Simulation summary

LiCm2HO3 (space group Immm) | r2SCAN | maximum local magnetic moment 6.38 μB | magnetisation μ_0M 0.00 T | energy gain of the FM state over the most stable alternative spin configuration -32 meV per magnetic atom
monoclinic Tc2FeP4 (space group #12) | PBEsol | maximum local magnetic moment 0.57 μB | magnetisation μ_0M 0.07 T | Fermi-level spin polarization magnitude 4 % | energy gain of the FM state over the most stable alternative spin configuration 4 meV per magnetic atom
tetragonal PuCl4 (space group #141) | r2SCAN+rVV10 | maximum local magnetic moment 3.95 μB | magnetisation μ_0M 0.36 T | energy gain of the FM state over the most stable alternative spin configuration 1 meV per magnetic atom
orthorhombic CrSeI (space group #51) | r2SCAN | maximum local magnetic moment 2.90 μB | magnetisation μ_0M 0.00 T | Fermi-level spin polarization magnitude 0.0 % | energy gain of the FM state over the most stable alternative spin configuration -19 meV per magnetic atom
orthorhombic NaCa2N (space group #63) | r2SCAN | maximum local magnetic moment 0.02 μB | magnetisation μ_0M 0.02 T | Fermi-level spin polarization magnitude 11 %
cubic CaCu3Co4O12 (space group #204) | r2SCAN+U | maximum local magnetic moment 0.06 μB | magnetisation μ_0M 0.03 T | Fermi-level spin polarization magnitude 32 % | energy gain of the FM state over the most stable alternative spin configuration 12 meV per magnetic atom
tetragonal NaMgMnGe2 (space group #129) | r2SCAN | maximum local magnetic moment 3.83 μB | magnetisation μ_0M 0.00 T | Fermi-level spin polarization magnitude 0.0 % | energy gain of the FM state over the most stable alternative spin configuration -111 meV per magnetic atom
orthorhombic ScMgGe (space group #62) | r2SCAN | maximum local magnetic moment 0.21 μB | magnetisation μ_0M 0.09 T | Fermi-level spin polarization magnitude 11 % | energy gain of the FM state over the most stable alternative spin configuration 4 meV per magnetic atom